[r2SCAN+rVV10 with HSE06 band edges] vertical MoTeS/MoSe2 heterostructure of monolayers: barrier height for electrons going from MoSe2 to MoTeS = -0.873 eV